tetragonal AlAuCu2S4 [I-42m] by DFT-r2SCAN => wavelength of the dip in R(λ) 580 nm, reflectance R(λ_dip) 2 %
triclinic Al3Ga2Ag2 [P-1] by DFT-r2SCAN => wavelength of the dip in R(λ) 500 nm, reflectance R(λ_dip) 77 %